Within optPBE-vdW, MoCo3Al2 (P4/mmm, tetragonal) is found to have a mean density of states in a window of roughly ±0.4 eV centred on E_F of 0.611 states/eV per atom.

Within DFT-r2SCAN, Sr2Au4ZnAgAl4 (C2/m) is found to have a mean density of states in a window of roughly ±0.4 eV centred on E_F of 0.295 states/eV per atom, an ω_max(Γ) of the simulation cell of 299.7 cm^-1 and an E_mix (ref. SrAu2AgAl2 and SrAu2ZnAl2, both P-3m1) of -4.567 meV per atom.

Within DFT-PBEsol, AlB2-type TiB2 (P6/mmm, hexagonal) is found to have a mean density of states in a window of roughly ±0.4 eV centred on E_F of 0.136 states/eV per atom.

In2Ga4AsP3BiSb (C2, monoclinic) was studied in optB88-vdW, where its mean density of states in a window of roughly ±0.4 eV centred on E_F equals 0.097 states/eV per atom.

Within DFT-PBEsol, NiCu2 (P-3m1, trigonal) is found to have a mean density of states in a window of roughly ±0.4 eV centred on E_F of 0.656 states/eV per atom.

Ta3Mo2WB6 (C2, monoclinic) was studied in DFT-HSE06, where its mean density of states in a window of roughly ±0.4 eV centred on E_F equals 0.285 states/eV per atom.

Hf2Co (I4/mcm, tetragonal) was studied in r2SCAN+SOC, where its mean density of states in a window of roughly ±0.4 eV centred on E_F equals 0.926 states/eV per atom.

HfZr3Mo4N4 (I4mm) was studied in r2SCAN+SOC, where its mean density of states in a window of roughly ±0.4 eV centred on E_F equals 0.396 states/eV per atom.

Within DFT-HSE06, ScCoIr2B2 (Cccm, orthorhombic) (remark: doubtful: the differences between the cells may be largely numerical noise or rounding) is found to have a mean density of states in a window of roughly ±0.4 eV centred on E_F of 0.243 states/eV per atom.

Within WC, La6Pb3O2 (I4/mmm, tetragonal) is found to have a mean density of states in a window of roughly ±0.4 eV centred on E_F of 0.586 states/eV per atom.

Hf2AlSiGe (Cm) was studied in DFT-PBEsol, where its mean density of states in a window of roughly ±0.4 eV centred on E_F equals 0.386 states/eV per atom, its ω_max(Γ) of the simulation cell equals 427.3 cm^-1 and its E_mix (ref. Hf2AlSi2 and Hf2AlGe2, both Immm) equals 4.395 meV per atom.

Within rev-vdW-DF2, Sn7S2SeTe4 (R3m) (on the lattice of Ge7S2SeTe4) is found to have a mean density of states in a window of roughly ±0.4 eV centred on E_F of 0.190 states/eV per atom.

Within DFT-PBEsol, Ca2La2Ru (P4/mmm) is found to have a mean density of states in a window of roughly ±0.4 eV centred on E_F of 0.956 states/eV per atom.

La6BiPSe4 (C2/m, monoclinic) was studied in r2SCAN+D4, where its mean density of states in a window of roughly ±0.4 eV centred on E_F equals 0.484 states/eV per atom.

Ga3AlN3As (Pm, monoclinic) was studied in DFT-PBEsol, where its mean density of states in a window of roughly ±0.4 eV centred on E_F equals 0.060 states/eV per atom.

ScSnO2 (C2/m, monoclinic) was studied in rVV10, where its mean density of states in a window of roughly ±0.4 eV centred on E_F equals 0.118 states/eV per atom.